Simulation summary

* RuN2 (space group Pnnm), (101) surface: DFT (r2SCAN) (remark: on (101), O next to Ru, H to N and Ru) barrier to splitting adsorbed H2O in r2SCAN 0.76 eV, barrier to splitting gaseous H2O in r2SCAN 0.05 eV, transition-state energy for splitting H2O in r2SCAN 0.05 eV
* Ti2GaC MAX phase (space group P63/mmc), (10-10) surface: DFT (r2SCAN) (remark: on (10−10), O next to Ti, H to Ga and Ti) barrier to splitting adsorbed H2O in r2SCAN 0.35 eV, transition-state energy for splitting H2O in r2SCAN -0.545 eV, energy of H2O's fragments side by side in r2SCAN -2.32 eV
* CaNiIn2 (space group Cmcm), (010) surface: DFT (r2SCAN) (remark: on (010), O next to Ca, H to Ca and In) barrier to splitting adsorbed H2O in r2SCAN 0.47 eV, energy of H2O's fragments side by side in r2SCAN -1.42 eV, transition-state energy for splitting H2O in r2SCAN -0.374 eV
* (1 1 1) Ta3Zn3C surface (space group Fd-3m): DFT (r2SCAN) (remark: on the Zn side of (111), next to Ta) barrier to splitting adsorbed H2O in r2SCAN 0.40 eV, transition-state energy for splitting H2O in r2SCAN -0.59 eV
* (0 0 1) Ti2Ta2C3 surface (space group C2/m): DFT (r2SCAN) (remark: on (001), next to Ti) barrier to splitting adsorbed H2O in r2SCAN 0.13 eV, transition-state energy for splitting H2O in r2SCAN -0.944 eV
* (1 0 1) Mn9Ga7 surface (space group P4mm): DFT (r2SCAN) (remark: on the Mn5Ga3 side of (101), next to Mn) barrier to splitting adsorbed H2O in r2SCAN 0.85 eV, barrier to splitting gaseous H2O in r2SCAN 0.33 eV, energy of H2O's fragments side by side in r2SCAN -1.73 eV, transition-state energy for splitting H2O in r2SCAN 0.335 eV
* (3 0 1) Ni4Pt5 surface (space group I4/mmm): DFT (r2SCAN) (remark: on (301), O next to Ni, H to Pt) barrier to splitting adsorbed H2O in r2SCAN 0.65 eV, energy of H2O's fragments side by side in r2SCAN -1.16 eV, transition-state energy for splitting H2O in r2SCAN -0.045 eV
* (0 0 1) La4InTe3 surface (space group I4/mmm): DFT (r2SCAN) (remark: on the La2InTe side of (001), O next to La, H to In and La) barrier to splitting adsorbed H2O in r2SCAN 0.55 eV, energy of H2O's fragments side by side in r2SCAN -1.51 eV, transition-state energy for splitting H2O in r2SCAN -0.212 eV
* (0 0 1) ScZr4N5 surface (space group I4/m): DFT (r2SCAN) (remark: on (001), O next to Zr, H to N and Zr) barrier to splitting adsorbed H2O in r2SCAN 0.15 eV, transition-state energy for splitting H2O in r2SCAN -0.482 eV
* (1 0 0) La3Pt4In7 surface (space group C2/m): DFT (r2SCAN) (remark: on (100), O next to La, H to La and Pt) barrier to splitting adsorbed H2O in r2SCAN 0.14 eV, transition-state energy for splitting H2O in r2SCAN -0.686 eV, energy of H2O's fragments side by side in r2SCAN -1.83 eV
* Nb2AlC MAX phase (space group P63/mmc), (10-10) surface: DFT (r2SCAN) (remark: on (10−10), next to Nb) barrier to splitting adsorbed H2O in r2SCAN 0.40 eV, transition-state energy for splitting H2O in r2SCAN -0.356 eV
* (0 2 1) ordered Hf2.5Zr1.5N surface (space group Ibam): DFT (r2SCAN) (remark: on (021), O nearest to Hf and Zr, H to Hf) barrier to splitting adsorbed H2O in r2SCAN 0.00 eV, transition-state energy for splitting H2O in r2SCAN -0.838 eV